Calculated properties

Hf4ZnC2S in P-6m2 by MACE-MPA-0 (machine-learned potential) -> G<sub>VRH</sub> 86.02 GPa, VRH-averaged elastic modulus E 211.4 GPa, elastic stiffness coefficient c<sub>11</sub> 278.5 GPa, elastic stiffness coefficient c<sub>12</sub> 90.05 GPa, elastic stiffness coefficient c<sub>13</sub> 69.73 GPa, elastic stiffness coefficient c<sub>33</sub> 183.5 GPa
SeAt in P-1, #2 by BEEF-vdW -> computed E<sub>g</sub> 1.1 eV
L12 trititanium aluminide in Pm-3m, #221 by r²SCAN -> E<sub>f</sub> -0.3 eV per atom; vs experiment: Ti3Al (ε): formation enthalpy -110 kJ/mol
copper zinc silicon sulfide in Pmn2<sub>1</sub>, #31 by TM (remark: doubtful: it includes the strain energy of another functional's geometry) -> E<sub>f</sub> -0.5 eV per atom
In<sub>2</sub>Pt in Fm-3m, #225, -2.4% (111) biaxial strain by PBEsol -> computed E<sub>g</sub> 0.0 eV
Ag<sub>3</sub>Cd<sub>2</sub> in Immm, #71, uniaxially strained by -4.5% along [001] by r²SCAN -> lowest zone-centre optic mode frequency (negative when imaginary) 39.52 cm^-1
In<sub>3</sub>PSb<sub>2</sub> in Pmm2, #25 by PET-OMat-S (machine-learned potential) -> lowest zone-centre optic mode frequency (negative when imaginary) 32.14 cm^-1, κ<sub>l</sub>,avg (300 K) 6.541 W/m-K, mean κ<sub>lat</sub> of the monoisotopic crystal at T = 300 K 6.561 W/m-K
MgYLa2O in P4/mmm by MACE-MPA-0 (machine-learned potential) -> E<sub>f</sub> -1.2 eV per atom